Calculated properties

DFT-PBEsol gives Ge1 Ir1 Mg1 (P4/nmm, tetragonal) a N(E) within ~0.4 eV of EF of 0.379 states/eV per atom.
DD-r2SCANH gives a Nb atom occupying an Al lattice site (site 2 of 2) in Al2 Ca1 O4 (P2_1/m, monoclinic) (sublattice concentration 1/8) (remark: doubtful: differences from other cells or methods may come from unequal k-meshes, smearings or other settings) a largest on-site spin moment of 1.039 μ_B.
HSE12s gives Al2 Nb1 O9 Sr3 (P-3m1, trigonal) an elastic stiffness coefficient c33 of 353.0 GPa, an elastic stiffness coefficient c44 of 99.53 GPa and a Poisson's ratio νH in the Hill approximation of 0.274.
r2SCAN+SOC gives a neutral Si-site vacancy (site 1 of 3) in Ge1 Si3 W2 (P2_1/m, monoclinic) (supercell size: 24 atoms, reference: pure elements) (remark: doubtful: it includes the strain energy of another functional's geometry) an E_form of 2.2 eV.
DFT-HSE06 gives Sb substituting for As in Rb2GeAs2 (Ibam) (1 in 12) a calculated maximum bandgap in the neighbourhood of the Fermi energy of 1.524 eV and a calculated electronic gap between occupied and empty levels of 1.524 eV.
DFT-HSE06 gives Cu1 Ge2 La1 Rh1 (I-4m2, tetragonal) a calculated electronic band gap of 0.0 eV.
PET-OMat-S (machine-learned potential) predicts that the (100) face of Cr1 Ru2 (Pnma, orthorhombic) (10.3 Å thick film) has a surface energy γ of 2.8 J/m².
SCAN+rVV10 gives the (10-10) face of Au1 Bi2 Mg6 (P-62m, hexagonal) (19.8 Å thick film) a N(E) within ~0.2 eV of EF of 0.179 states/eV per atom.
SOGGA predicts that a neutral Hf-site vacancy (site 1 of 2) in Hf3 Pt1 Se8 (C2/m, monoclinic) (supercell size: 36 atoms, reference: pure elements) (remark: doubtful: it includes the strain energy of another functional's geometry) has an E_form of 6.0 eV.
EV93 gives Nb1 Ni5 (F-43m, cubic) a N(E) within ~0.4 eV of EF of 1.000 states/eV per atom.
DFT-HSE06 predicts that a Nb atom occupying a Ti lattice site (3-fold site) in C2 Si1 Ti3 (P6_3/mmc, hexagonal) (sublattice concentration 1/24) has a N(E) within ~0.4 eV of EF of 0.253 states/eV per atom.
DFT-r2SCAN gives a N atom occupying an O lattice site (6-fold site) in Fr3 Mn1 O4 (Imm2, orthorhombic) (sublattice concentration 1/16) a unit-cell parameter a of 6.446 angstrom, a b of 8.990 angstrom, a lattice parameter c of 6.883 angstrom, an average distance from the dopant atom to the nearest neighboring atom of 1.593 angstrom and a volume change per atom of 0.119 %.
DFT-r2SCAN gives a Zn atom occupying an As lattice site (3-fold site) in As4 Ca3 Cu2 Mn2 (P-3m1, trigonal) (sublattice concentration 1/12) a unit-cell parameter a of 4.192 angstrom, a lattice parameter c of 14.92 angstrom, an average distance from the impurity site to the 3 nearest atoms of 2.419 angstrom and a volume change per atom of 0.394 %.
r2SCAN+rVV10 gives the (110) face of Cr2 V1 W1 (Fm-3m, cubic) (8.3 Å thick film) an E_vac − EF of 5.0 eV.
DFT-PBEsol predicts that As3 Au6 Cs2 Rb4 Sb1 (Pm, monoclinic) has a median of the optical transition energies of 3.020 eV and an enthalpy of mixing ΔH_mix from the R-3m end members CsRb2Au3Sb2 and CsRb2Au3As2 of 2.468 meV per atom.
DFT-r2SCAN predicts that a Hg atom occupying an Ag lattice site in Ag1 Au1 C4 N4 (P2/c, monoclinic) (sublattice concentration 1/4) has a net spin magnetization integrated over the cell of 1 μ_B and a largest on-site spin moment of 0.319 μ_B.
DFT-PBEsol gives the (110) face of Pt3 Si1 (C2/m, monoclinic) (4.5 Å thick film) an E_vac − EF of 5.5 eV.
PET-MAD-S 1.6 (machine-learned potential) predicts that Cd3 Se5 Zn2 (Cm, monoclinic) has a polycrystalline shear modulus in the Voigt-Reuss-Hill approximation of 20.01 GPa, an isotropic Young's modulus in the Voigt–Reuss–Hill (VRH) scheme of 53.25 GPa, a Poisson's ratio νH in the Hill approximation of 0.331, a speed of sound (longitudinal, polycrystalline) of 3.804 km s⁻¹, a polycrystalline transverse sound velocity of 1.913 km s⁻¹ and a Debye temperature from elastic wave velocities of 215.0 K.
DFT-r2SCAN gives a (100) film of TaGa2Al (about 11 Å thick ({110} on the underlying tetragonal axes), with In for the outermost Al) an E_vac − EF of 4.3 eV.
HSEsol gives a (001)-oriented slab of Sb2 Sc1 Y1 (t_film ≈ 8 Å, surface ∥ parent {110}_cubic, outermost Sb → P) a calculated electronic band gap of 0.5 eV.
DFT-PBEsol predicts that the (110) surface of Cr4Ga (I4/m) (9.0 Å film) has a N(E) within ~0.2 eV of EF of 0.718 states/eV per atom.
SevenNet-l3i5 (machine-learned potential) predicts that Co12 Ir3 Nb8 Ru1 (R-3m, rhombohedral) has a bulk modulus K of 247 GPa.
r2SCAN+D3(BJ)-ATM gives SrAg2Te2 (C2/c) (remark: doubtful) an average electron effective mass of 0.38 m_e.
PET-MAD-S 1.6 (machine-learned potential) predicts that As1 In1 N4 Zn2 (Pmn2_1, orthorhombic) has a polycrystalline shear modulus in the Voigt-Reuss-Hill approximation of 77.51 GPa, an isotropic Young's modulus in the Voigt–Reuss–Hill (VRH) scheme of 200.1 GPa, a maximum phonon frequency at Γ (simulation cell) of 767.3 cm⁻¹, a Poisson's ratio νH in the Hill approximation of 0.291, a speed of sound (longitudinal, polycrystalline) of 6.446 km s⁻¹ and a polycrystalline transverse sound velocity of 3.500 km s⁻¹.